Pb$_2$Mn$_2$CrO$_9$ (space group P-1, triclinic) by HSE06 => clamped-ion dielectric permittivity ε(∞) 5.51, n 2.35, birefringence 0.230, sub-bandgap reflectance 0.162, high-frequency polarizability α$_∞$ 26.3 Å³ per formula unit
TlTbP$_2$Se$_6$ (space group P2$_1$, monoclinic) by r²SCAN+rVV10 => highest phonon frequency ω$_{max}$ 508 cm⁻¹, highest LO phonon frequency at Γ 507 cm⁻¹, average phonon wavenumber 172 cm⁻¹, Debye temperature from the mean phonon frequency 329 K, width of the largest phonon bandgap 128 cm⁻¹, zero-point energy (ZPE) 31.9 meV/atom
Mg3MnO4 (space group I4/mmm) by r²SCAN+U and HSE06 => total (electronic + ionic) dielectric constant 12
chalcopyrite copper aluminum diselenide by r²SCAN => percent expansion of the a axis for 1% volume expansion 0.35, percent c-axis strain at 1% volumetric strain 0.30